Within LAK ΔSCF on r2SCAN geometries, an O atom (neighbours Ga at 1.89 Å (which has 4 O), Ga at 1.95 Å (5 O), In at 2.11 Å (6 O)) in a-InGaO (In:Ga = 2:1) (non-defective cell, melt-quench realization 8) (remark: not checked against measurements; a learned potential made the glass) is found to have an O 1s chemical shift in binding energy, referenced to the average of all O sites in the defect-free film of 0.40 eV.
Within rev-vdW-DF2, the band of the antisymmetric deformation of CH3 bonded to C (mixed with the scissor of CH2 bonded to C and N; 5 modes per cell) at the reacting site after the step O-H* + SiMe3(NEt2) → O-SiMe2(NEt2)* + CH4 on amorphous SiO2 with 4.1 OH per nm² (1.5 nm² cell) (remark: not checked against measurements; one small patch, and a learned potential made the glass; the product may have lower forms) is found to have an infrared intensity per cell for polarization perpendicular to the surface of 8.5 km/mol.
a Ga vacancy near the interface of Al2SiO5 on GaN(0001) (4.1 Å into the GaN from interface 2, the N face, (000-1), of GaN against Al2SiO5, at a site bonded to 4 N) was studied in r²SCAN (remark: one site in one model; one charge is only metastable; the defect moves or rebonds away from this site; includes a wider rearrangement of the stack; not converged with the cell's size; an unsure charge correction; the same calculation in HSE06 missed its lab check), where its ε(+4/+3) − E_VBM, GaN equals -0.05 eV.
Within HSE, B on C's site next to Mg on Si's site in 4H-SiC (space group P63mc) (in its lowest form at each charge) (remark: the pair may not be bound; not checked against measurements) is found to have a (2-/3-) level relative to the valence band maximum of 3.03 eV, a ∂(ε(-2/-3) − E_VBM)/∂P of 5 meV/GPa and a pressure coefficient of the (-2/-3) transition level relative to the conduction band, as depth below the CBM of -2 meV/GPa.
An O atom (bonded to 1 In and 2 Ga; to 2 In and 2 Ga without the defect; 3.31 Å from the defect) at an O vacancy (charge +2; the missing O was bonded to 3 Ga; nearest metals Ga at 1.6 Å, Ga at 2.1 Å, Ga at 2.7 Å, Ga at 2.7 Å and In at 3.2 Å) in amorphous InGaZnO4 (cooled at 3 K/ps) was studied in HSE06 on r2SCAN geometries (remark: such values missed their lab check; a learned potential made the glass; includes a lasting rearrangement of the glass), where its NQCC C_Q for ¹⁷O equals 3.64 MHz.
Within PBEsol on r2SCAN+rVV10 geometries, a freestanding (100)-oriented Hf0.5Zr0.5O2 thin film 6 cation layers thick, cut from the ferroelectric orthorhombic Pca2_1 phase (Ps along c, interleaved Hf and Zr atomic layers, nothing adsorbed) (remark: not checked against measurements; it may have no barrier to the lower form; only metastable) is found to have a specific surface energy (mean of both faces) of 1.54 J/m2, a relative energy ΔE referenced to monoclinic P21/c bulk of 464.7 meV per cation and a vacuum level offset ΔE_vac (positive polar face minus negative polar face) of -0.18 eV.
Within binary-encounter-Bethe (BEB) theory on G0W0 levels//ωB97X-D3(BJ), gaseous SnH(OH)2 (name: hydridodihydroxotin) (remark: this method missed its lab check) is found to have a peak electron-impact total ionization cross section (TICS) of 8.44 Å².
Within HSE06 on r2SCAN geometries, Zn on Al's site at the As core of the 30° Shockley partial in aluminium arsenide (AlAs) (space group No. 216) (Burgers vector 1/6⟨112⟩, line along ⟨110⟩, glide plane (111), core structure: glide set, with its core atoms paired along the line, one defect per 16.1 Å of line) (remark: not checked against measurements) is found to have a lowest-formation-energy charge state in the dislocation core, EF at midgap of -1 e, a thermodynamically stable defect charge state in bulk, midgap Fermi level of -1 e and a charge transition level ε(0/-1) in the bulk, relative to the VBM of 0.12 eV.